Simulation summary

- CoFe₂Mn₆ (Immm, no. 71): PET-OMat-S (machine-learned potential) volume 11.1 Å³ per atom
- CuO (P4₂/mmc, no. 131), point defect Ge_{O}, dopant: Ge, 25%: WC density of states within about 0.4 eV of the Fermi level 0.143 states/eV per atom
- HfCuSn (P31m), Li substituting for Cu, 1 in 9: PBEsol substitution energy -0.43 eV
- (110)-oriented SnPb₃Se₄ surface (P4/mmm, no. 123), 9.1 Å thick film: HSE06 ionization potential 4.43 eV
- AlZn₂Ca₄ (R-3m, no. 166): PET-MAD-S 1.6 (machine-learned potential) shear modulus (Hill average) 20.58 GPa, Young's modulus (Hill average) 49.98 GPa, elastic constant C11 57.05 GPa, elastic constant C12 21.46 GPa, elastic constant C13 11.31 GPa, elastic constant C33 60.26 GPa
- Zn₂PtCo (P4/mmm, no. 123), neutral point defect Zn_{Co}, 32-site supercell: PBEsol density of states within about 0.4 eV of the Fermi level 0.707 states/eV per atom, spin polarisation near the Fermi level -53.46 %, net spin moment of the cell 4.834 μB, largest spin moment on one atom 0.858 μB
- Pd3PtCu4 (Im-3m): HSE06 calculated band gap 0.00 eV
- (100)-oriented SnGaAu₃ surface (P2₁/m, no. 11), 10.9 Å thick film: HSE06 calculated band gap 0.00 eV